Simulation summary

| compound | symmetry | case | method | remark | result |
|---|---|---|---|---|---|
| stannite Cu2HgGeS4 | I-42m, tetragonal | Bi atom occupying a S lattice site (BiS), 1 in 16 | DFT (PBEsol) | - | energy of substitution 1.85 eV |
| Mo2S2SeTe | Cm, monoclinic | - | HSE06+D3 | - | average interlayer spacing 6.679 Å |
| CaPb4S5 (1 0 0) | Immm, orthorhombic | 8.3 Å film | hybrid DFT (HSE06) | - | computed minimum direct energy gap 2.360 eV |
| FrTlCl3 (1 1 0) | Fm-3m, cubic | 11.7 Å film | HISS | - | electron affinity χ 4.68 eV |
| gadolinium orthoniobate | C2/c, monoclinic | Ru atom occupying a Nb lattice site (RuNb), 1 in 4 | DFT (r2SCAN) | doubtful: a missing or small moment may come from starting with too little spin, or none | total spin magnetic moment of the cell 29 μ_B |
| Cr2Co5Ir | I4/mmm, tetragonal | - | MACE-MPA-0 (machine-learned potential) | - | isotropic shear modulus μ (Hill approximation) 141.6 GPa; VRH Young's modulus 346.1 GPa; highest phonon frequency at q = 0 for the cell used in the calculation 261.6 cm^-1; ν_VRH 0.222; longitudinal sound speed in the polycrystalline material 6.121 km/s; transverse elastic wave velocity in the polycrystal 3.657 km/s |
| Ti2NbAl9 | Immm, orthorhombic | - | HSE12s | - | N(E) within ~0.4 eV of EF 0.298 states/eV per atom |
| ZnSn4 | Ccce | (110) surface, 11.3 Å film | hybrid DFT (HSE06) | - | computed Eg 0.00 eV |
| MnPt4Pd3 | I4/mmm, tetragonal | - | DFT (r2SCAN) | - | unit cell dimension a 3.891 Å; lattice constant c 15.85 Å |
| MgGa2Te4 | R-3m, rhombohedral | nanosheet, 1 layer | HSE06+D3 | - | mean nearest-neighbor separation 2.626 Å; distance between the outermost atomic planes 10.44 Å; unit cell dimension a 4.217 Å |
| Ca4Sb2N | - | film, in (100) orientation,, about 10 Å thick (on the ordered crystal's own axes) | DFT (PBEsol) | - | unit cell dimension a 4.733 Å; b 15.82 Å; mean nearest-neighbor separation 2.619 Å; distance between the outermost atomic planes 7.467 Å |
| elemental selenium (0 1 0) | Cmcm, orthorhombic | 7.8 Å film | hybrid DFT (HSE06) | doubtful | N(E) within ~0.2 eV of EF 0.374 states/eV per atom |